{"formula": "Mg3H4O5", "sg": "P-3m1", "case": "substitutional Li impurity at the Mg site (Li_Mg) (site 1 of 2), 1 in 12", "xc": "r²SCAN+D3(BJ)", "computed widest band gap in the vicinity of the Fermi level [eV]": 4.961, "computed highest occupied to lowest unoccupied eigenvalue gap [eV]": 0.000}
{"formula": "phenacite-type germanium nitride", "case": "neutral N-site vacancy (V_N) (site 1 of 2), 28-atom cell", "xc": "HSEsol", "remark": "doubtful", "total magnetization of the cell [Bohr magnetons]": 0.250, "highest spin moment of any atom [Bohr magnetons]": 0.036}
{"formula": "Fe2Ni(10-11) slab", "sg": "P-3m1", "case": "5.9 Å film", "xc": "PBE", "remark": "doubtful: it includes the strain energy of another functional's geometry", "surface energy per unit area [J m-2]": 2.30}
{"formula": "ordered Sn0.1Ge0.9", "sg": "Cm", "case": "substitutional Si impurity at the Ge site (Si_Ge) (site 8 of 9), 1 in 27", "xc": "GFN1-xTB (tight binding)", "mean density of states in a window of roughly ±0.4 eV centred on EF [states/eV per atom]": 0.080}
{"formula": "K2HgAs(10-10) slab", "sg": "P63/mmc", "case": "4.5 Å film", "xc": "PBE", "mean density of states in a window of roughly ±0.2 eV centred on EF [states/eV per atom]": 0.414}
{"formula": "Zr3SnSi4S2O14", "sg": "Pm", "xc": "PBE", "remark": "doubtful", "hole eff. mass (directional harmonic avg.) [m₀]": 1.530}
{"formula": "theophrastite (H2NiO2)", "case": "substitutional N impurity at the O site (N_O), under +0.75% of biaxial strain in the (0001) plane, 16.7% N", "xc": "SCAN", "total magnetization of the cell [Bohr magnetons]": 5, "highest spin moment of any atom [Bohr magnetons]": 1.528}
{"formula": "Ba3In2O6(101) slab", "sg": "I4/mmm", "case": "12.4 Å film", "xc": "SevenNet-l3i5 (machine-learned potential)", "surface energy per unit area [J m-2]": 0.58}
{"formula": "Ti12In2GaSn", "sg": "P-6m2", "xc": "PW91", "remark": "doubtful: it includes the strain energy of another functional's geometry", "ΔH_mix relative to Ti6InGa (P-6m2) and Ti6InSn (P-6m2) [meV/atom]": -0.819}
{"formula": "Pt2SSe2Te", "sg": "Pm", "case": "neutral Se vacancy (site 1 of 2), 24-atom cell", "xc": "PBE+D3(BJ)", "mean outward displacement of first-shell atoms from the defect site [Å]": -0.034, "largest host-atom relaxation distance [Å]": 0.150}
{"formula": "Fe2Co6PdPtNi6", "sg": "I4mm", "xc": "PBE", "crystallographic density Dx [g/cc]": 9.961, "mean nearest-neighbor separation [Å]": 2.511, "a-axis lattice constant [Å]": 5.108, "c-axis length [Å]": 14.30, "average distance from Pt to its 12 nearest neighbors [Å]": 2.569, "average distance from Pd to its 12 nearest neighbors [Å]": 2.574}
{"formula": "TiCoSi", "sg": "Pnma", "xc": "PBEsol", "cell volume per atom [Å^3/atom]": 12.6}
{"formula": "Sn3S2Se4", "sg": "P3m1", "xc": "PBE+D3(BJ)", "B0 [GPa]": 35}
{"formula": "GaBPAs", "sg": "R3m", "case": "neutral B on the P site (B_P), 28-atom cell, from the pure elements", "xc": "PBEsol", "formation energy E_f [eV]": 1.88}
{"formula": "Hf4CN3", "sg": "R-3m", "case": "substitutional B impurity at the N site (B_N) (site 1 of 2), 16.7% B", "xc": "PBE", "mean density of states in a window of roughly ±0.4 eV centred on EF [states/eV per atom]": 0.279}
{"formula": "Hf2CoPt3Si4", "sg": "Cm", "xc": "PET-OMat-S (machine-learned potential)", "cell volume per atom [Å^3/atom]": 15.3}